Computed values

crystal; space group; case; method; remark; result
OsAl; Pm-3m; Cl trapped at a vacancy of Al, Cl next to 4 Al and 3 Os, one Os atom moved from its own site to a site of Al; r2SCAN+rVV10 on rescaled r2SCAN geometries; "not checked against measurements; the lone vacancy reconstructs, with one Os atom moved from its own site to a site of Al"; "ZPE-uncorrected E_bind(Cl_i–vacancy) with attraction taken as positive 4.65 eV; trapping energy of interstitial chlorine at the vacancy (positive if trapping is favourable, including r2SCAN zero-point energy) 4.68 eV"
Ir(111), with a quarter layer of O in fcc hollows (2×2); -; "surface O atom (bonded to Ir, and to C of the adsorbate; 0.8 Å above the adsorbate-free surface's top heavy atom) beside reacted acetic acid (split into C2H3O (on Ir and O) and OH (on Ir)), coverage 0.98 per nm²"; RPBE ΔSCF on r2SCAN+rVV10 geometries; other products may be lower; E_B(O 1s) (E_F = 0, calibrated to one experimental line) 531.14 eV
wurtzite Al0.75Sc0.25N alloyed with Gd at 16.7% of the cation sites; -; stress-free, Al28Sc12Gd8N48 SQS supercell, one configuration, monodomain; hybrid DFT (HSE06); the same calculation in r2SCAN+rVV10 missed its lab check; "piezoelectric coefficient d33 22.9 pm/V; piezoelectric coefficient d31 -9.0 pm/V; piezoelectric coefficient d15 -3.6 pm/V; substrate-clamped piezoelectric response d33,f along c 11.67 pm/V"
Co(NO) on the mixed cobalt/silicon-terminated CoSi2 (110) surface; -; -; optB88-vdW//rev-vdW-DF2; the same calculation in rev-vdW-DF2 missed its lab check; energy of formation from Co(s), NH3(g), H2O(g) and H2(g) 1.29 eV
amorphous phase of In-Ga-Zn-O with 5:1:6 cation stoichiometry; -; "O atom (bonded to 1 Ga and 3 Zn; 2.94 Å from the defect) at interstitial H (charge -1; as H on metal; nearest metals Zn at 1.7 Å, Zn at 1.8 Å, Zn at 2.7 Å, Zn at 3.1 Å and Zn at 3.2 Å)"; HSE06 on r2SCAN geometries; "such values missed their lab check; a learned potential made the glass; usually not the lowest form at this charge"; ¹⁷O quadrupolar coupling constant C_Q -3.68 MHz
the reaction Ni(acac)2* → Ni(CH3C(O)CC(CH3)O)(acac)* + H* on Al/Ni-terminated NiAl(110) precovered with 21.9 Ni per nm²; -; 1.64 nm² cell, acac: acetylacetonate; RPBE//rev-vdW-DF2; "the program warned about an electronic state; the surface itself rearranges; may include the slab's own magnetism"; activation energy from the adsorbed reactant 1.65 eV
As dangling-bond centre with one As, one Ga and one In neighbour near the interface of Al2O3 and As-terminated In0.5Ga0.5As(001); -; 1.4 Å into the In0.5Ga0.5As from interface 2, the lower As-terminated (001) face of In0.5Ga0.5As against Al2O3, total charge 0, reaction: As• + H2 → As-H + H; RPBE; "one path at one site in one model; a route with other bond changes is lower; the released atom ends up bonded, not free; a doubtful saddle; no saddle lies above both ends; not checked against measurements"; apparent activation energy relative to the separated neutral dangling bond and gas-phase H2 1.03 eV
COH on the mixed nickel/silicon-terminated NiSi (111) surface; -; -; rev-vdW-DF2; -; "closest C(ads)–Si(surf) contact 1.98 angstrom; closest C(ads)–Ni(surf) contact 2.27 angstrom; adsorbate C–O bond length 1.39 angstrom; adsorbate O–H bond length 0.98 angstrom"
amorphous In-Ga-Zn oxide (In:Ga:Zn = 4:1:1); -; "O atom (bonded to 2 In, 1 Ga and 1 Zn; 3.48 Å from the defect) at interstitial H (charge -1; as a hydroxyl; nearest metals Zn at 2.2 Å, In at 2.4 Å, In at 2.6 Å, Ga at 2.7 Å and Zn at 3.2 Å)"; HSE06 on r2SCAN geometries; "such values missed their lab check; a learned potential made the glass; the structure isn't a minimum in HSE06; metals trap two of the electrons, and in HSE06 such forms are almost never as stable as charge +1; includes a lasting rearrangement of the glass"; ¹⁷O quadrupolar coupling constant C_Q -3.24 MHz
4H-SiC; -; O replacing C paired with F in an interstitial position, energetically preferred configuration in each charge state; hybrid DFT (HSE06); not checked against measurements; "E_f(strained) − E_f(unstrained) for q = +1 at E_F = E_VBM, hydrostatic ΔV/V_0 = -1.5% 210 meV; E_f(strained) − E_f(unstrained) for q = +1 at E_F = E_VBM, hydrostatic ΔV/V_0 = +1.5% -204 meV; formation energy at -2% (001) biaxial strain relative to the unstrained crystal, charge state +1, Fermi level at the valence band maximum 484 meV; formation energy at +2% (001) biaxial strain relative to the unstrained crystal, charge state +1, Fermi level at the valence band maximum -401 meV; formation enthalpy change of the defect in charge state +1 with uniaxial loading along [100] to -1% strain, preferred orientation, Fermi energy at the valence-band edge 61 meV; formation enthalpy change of the defect in charge state +1 with uniaxial loading along [100] to +1% strain, preferred orientation, Fermi energy at the valence-band edge -110 meV"
surface reaction TiI4(ads) + SiI3(ads) → TiI3(ads) + SiI4(ads) on Si-terminated C54 TiSi2(111); -; -; harmonic transition-state theory on rev-vdW-DF2; "this method missed its lab check on barriers; close to its periodic image, so may depend on the cell's size"; "log10(k_f/s⁻¹) at 200 °C, per site at unit coverages 4.0; log10(k_f/s⁻¹) at 300 °C, per site at unit coverages 5.5; log10(k_f/s⁻¹) at 400 °C, per site at unit coverages 6.6; log10 of the reverse rate coefficient in s⁻¹ per surface site at 300 °C, for unit coverages of the reacting species 10.8"
monoclinic Ga2O3; -; Fe replacing Ga, charge +1, spin 2, on the Ga site with 6 O at a mean 2.00 Å, about C1 symmetry, nucleus: Fe with 6 O at 1.84 to 2.16 Å, part of the defect and with the most spin; DD-PBE0 on HSE06 geometries; the ground state is unsure; Voronoi spin population of the atom 3.662 electrons
MgO; Fm-3m; Pt on Mg's site, neutral, 2 unpaired electrons; HSE06 (partly with r2SCAN force constants) + T-matrix; "not checked against measurements; leaves out scattering by the defect's spin or reorientation"; ν_res for phonon scattering 3.3 THz
(0001) face of titanium with one tantalum atom incorporated substitutionally in its first atomic layer; -; -; rev-vdW-DF2; "this method missed its lab check on pure metals; magnetic, but relaxed without spin"; energy to replace one titanium atom with tantalum using the elemental solids as reservoirs 0.46 eV
m-phase HfO2 (P21/c) with a tin content of 6.25% of all cations; -; fully relaxed, single Hf30Sn2O64 SQS; HSE06 on r2SCAN+rVV10 geometries; not checked against measurements; theoretical bandgap energy (counting any defect levels) 5.36 eV
2H polytype of MoS2 (P63/mmc) with vanadium replacing 12.5% of the molybdenum (2.3×10²¹ dopant atoms per cm³); -; bulk layered structure, periodically repeated neutral impurities, r2SCAN+rVV10 lattice of the pure host, spin-orbit coupling not included; TASK on r2SCAN+rVV10 geometries; not checked against measurements; "mean energy of the V d level in the valence band (above the valence band edge) -0.960 eV; bottom of the V d level in the valence band (above the valence band edge) -1.32 eV; top of the V d level in the valence band (above the valence band edge) -0.510 eV; filling of the V d level in the valence band 82 %; share on V of the V d level in the valence band 29 %"
wurtzite AlN with Zn on 16.7% of the cation sites and Ta on 8.33% of the cation sites; -; stress-free, one quasi-random Al36Zn8Ta4N48 cell; hybrid DFT (HSE06); this method missed its lab check; theoretical bandgap energy (counting any defect levels) 2.80 eV
low-density non-crystalline InGaZnO4 (mass density 5.53 g/cm³); -; "O atom (bonded to 2 In and 1 Ga; 2.77 Å from the defect) at an O vacancy holding one H (charge +1; as H on metal; the missing O was bonded to 1 In and 2 Ga; nearest metals Ga at 1.8 Å, Ga at 1.8 Å, In at 2.2 Å, Zn at 3.4 Å and In at 3.4 Å)"; DFT (r2SCAN); "not checked against measurements; a learned potential made the glass; without the cell's charged background, about 0.2 eV higher per unit of positive charge; with the core hole its sign may differ"; "initial-state O 1s core-level binding energy shift relative to the O average in the defect-free film -0.02 eV; initial-state chemical shift of the O 1s XPS binding energy from the same atom's defect-free value 0.22 eV"
monoclinic HfO2; P21/c; C on O's site next to Sn on Hf's site, charge +4, at a 3-fold site of O, C1 symmetry, atom: the defect's C, with 3 O and 1 Hf as neighbours; DFT (r2SCAN); -; "largest principal self-force constant with all other atoms frozen 76.3 eV/Å²; on-site force constant along the intermediate principal axis (all other atoms fixed) 60.6 eV/Å²; self-force constant along the softest principal axis with the rest of the lattice frozen 20.9 eV/Å²"
an extra Al atom in borosilicate glass with four B to 15 Si; -; charge +2, mean over cells' lowest sites; DFT (r2SCAN); "this method missed its lab check; the glass is a bond-switching model"; d_NN of Al 1.77 angstrom
surface-bound CO on the (211) facet of rhodium; -; 1.07 nm² surface supercell; optB88-vdW//rev-vdW-DF2; -; "integral adsorption energy per adsorbate at 14.1 nm⁻² (negative if bound) -1.57 eV; integral adsorption energy per adsorbate at 15.0 nm⁻² (negative if bound) -1.45 eV"
RuAl(110) (clean surface); -; "surface Al atom (bonded to 6 Ru and 4 Al, and to Ga of the adsorbate; 0.1 Å below the adsorbate-free surface's top heavy atom) beside intact adsorbed GaMe3, 1.00 nm⁻² coverage"; r2SCAN+rVV10; at best metastable, as a reacted form is lower; "min. Al-Ru bond distance 2.50 angstrom; largest bonded Al–Ru distance 2.63 angstrom; length of the shortest aluminum–aluminum bond 2.84 angstrom; longest Al–Al bond length 3.00 angstrom; interatomic distance of the Al-Ga bond (substrate to adsorbate) 2.66 angstrom"
W; Im-3m; uniaxial tension along [111] superimposed on a constant hydrostatic tensile stress of 2 GPa, other stress components relaxed, stress and strain relative to the hydrostatic state; DFT (r2SCAN); -; strain enthalpy at 30% tensile strain 800.7 meV per atom
amorphous gallium-zinc oxide (1:5 Ga:Zn); -; "Zn atom (neighbours O at 1.92, 1.98 and 2.02 Å; H at 1.72 Å; nearest metal Ga at 2.96 Å; 1.72 Å from the defect) at an O vacancy holding one H (charge 0; as H on metal; the missing O was bonded to 1 Ga and 3 Zn; nearest metals Ga at 1.7 Å, Zn at 2.0 Å, Zn at 2.0 Å, Zn at 2.2 Å and Zn at 3.1 Å)"; HSE06 on r2SCAN geometries; "not checked against measurements; a learned potential made the glass; the isotropic part lacks core polarization; this form is never the stable one in HSE06"; "a_iso(⁶⁷Zn) 9.8 MHz; principal ⁶⁷Zn hyperfine coupling constant of smallest magnitude 8.1 MHz; principal ⁶⁷Zn hyperfine coupling constant of intermediate magnitude 8.9 MHz; zinc-67 principal hyperfine parameter A of largest magnitude 12.4 MHz"
(211) twin boundary in rutile TiO2; -; -; DFT (PBEsol); "from thin grains and few k-points, so it can be tenths of an eV off; may depend on the cell's size"; theoretical Eg 2.00 eV
an O vacancy near the interface of amorphous ZrO2 on amorphous Al2O3; -; 0.6 Å into the amorphous ZrO2 from interface 2, at a site bonded to 1 Al + 3 Zr; HISS; "one site in one model; a metastable level in HSE06; the same calculation in HSE06 missed its lab check"; defect level (+1/0) above E_V of a-ZrO2 4.11 eV
heavily aluminum-doped 3C-SiC (F-43m) with 0.926% silicon-site substitution (4.5×10²⁰ cm⁻³); -; regularly spaced neutral dopants, constrained to the pristine r2SCAN cell, no SO coupling; LAK on r2SCAN geometries; the same calculation in HSE06 missed its lab check; "theoretical band-gap change ΔE_g for jellium hole doping of the pure host to the same carrier concentration 0.012 eV; m*_h,opt of the undoped host at matched carrier density with jellium compensation 0.687 mₑ; unscreened plasmon energy of the undoped host at matched hole density in a homogeneous neutralizing background 0.948 eV"
clean (100)-oriented TiN surface; -; "bis(ethylbenzene)molybdenum adsorbed on a full inhibitor layer of 3-hexyne (bound by hexyne → C6H9* + ½ H2; 2.8 per nm²), 1.78 nm² surface unit cell"; transition-state theory on optB88-vdW//r2SCAN+rVV10; "not checked against measurements; a structure isn't fully relaxed; its electronic state is in doubt; with estimated vibrations"; "E_a(molecular desorption, 250 °C) in the Arrhenius rate law 0.92 eV; decadic logarithm of the molecular desorption rate constant in s⁻¹ at 150 °C 7.5; decadic logarithm of the molecular desorption rate constant in s⁻¹ at 250 °C 9.6; decadic logarithm of the molecular desorption rate constant in s⁻¹ at 350 °C 11.0"
aqueous oxidation of the Si-Si bond of Si(OH)-Si across the dimer of a nine-atom cage cut from Si(100) and capped with H (a cluster model of silicon) by H2O2; -; explicit solvation by 3 extra waters, 1 molar etchant, oxidation in more than one elementary step; PBE0-D3(BJ)/SMD//B3LYP-D4; this method missed its lab check; "free energy of the pre-reaction complex with respect to the isolated reactants at 25 °C 18.4 kJ/mol; relative Gibbs energy of the intermediate adduct (25 °C, separated reactants taken as zero) 72.6 kJ/mol; free energy of the second transition state (formation of the Si-O bond, cleavage of the Si-Si and O-O bonds and 2 hydrogen transfers) with respect to the isolated reactants at 25 °C 78.4 kJ/mol; G(product complex) − G(separated reactants) at 25 °C -467.9 kJ/mol"
tetragonal (P42/nmc) ZrO2 with La on 12.5% of the cation sites and compensating vacancies on 3.12% of the O sites, with the dopants filling adjacent cation planes in turn, normal to the polar phase's a axis; -; unstrained Zr28La4O62 supercell; r2SCAN+rVV10; "not checked against measurements; the tetragonal cell is distorted, and is tetragonal only on average"; theoretical bandgap energy (counting any defect levels) 4.40 eV
gas-phase dissociative ionization e⁻ + SiCl2(NHtBu) → SiCl2⁺ + NHtBu + 2 e⁻; -; -; r2SCAN-D4//ωB97X-D3(BJ); not checked against measurements; E_th (thermochemical, 0 K) 11.97 eV
W on Mo's site beside a vacancy of Te in free-standing monolayer 2H-MoTe2; -; -; r2SCAN+rVV10; "a lower bound, as the guest's own compounds aren't counted; not checked against measurements"; "E^f(q = 0) at the Mo-rich limit, W chemical potential set by bulk bcc W 2.88 eV; E^f(q = 0) at the Te-rich limit, W chemical potential set by bulk bcc W 2.55 eV"